DFT results

When C4H6Ag2Mo4N6O13 [P-1] is calculated with r2SCAN+rVV10, the elastic constant (C11) is 63.9 GPa, the elastic constant (C12) is 24.5 GPa, the elastic constant (C13) is 34.8 GPa, the elastic constant (C22) is 76.0 GPa, the elastic constant (C23) is 32.5 GPa and the elastic constant (C33) is 72.7 GPa.
We ran r²SCAN on Sc2PtGa3 [Fmmm] and found that its mean Bader basin volume (Sc) is 11.3 Å³, its mean Bader basin volume (Pt) is 26.0 Å³ and its mean Bader basin volume (Ga) is 18.7 Å³.